DFT results

When tetragonal CaMgZnSi2 (I-4m2) (at the lattice parameters of CaAgZnSi2) is calculated with WC, the density of states within about 0.2 eV of the Fermi level is 0.306 states/eV per atom.

When tetragonal Cr4Sn (I4/m) is calculated with PBEsol, the density of states within about 0.2 eV of the Fermi level is 0.543 states/eV per atom, the shear modulus (Hill average) is 108.9 GPa, the Young's modulus (Hill average) is 281.4 GPa, the elastic constant C11 is 371.2 GPa, the elastic constant C12 is 139.3 GPa and the elastic constant C13 is 157.3 GPa.

We ran r2SCAN-L on trigonal Ag7Ga2 (P-3m1) (+1% [0001] uniaxial strain) and found that its density of states within about 0.2 eV of the Fermi level is 0.281 states/eV per atom, its energy relative to the unstrained cell is 0.763 meV/atom and its uniaxial stress, positive in tension is 0.884 GPa.

We ran LDA on hexagonal tungsten carbide (P63/mmc) (at the lattice parameters of WN) and found that its density of states within about 0.2 eV of the Fermi level is 0.283 states/eV per atom.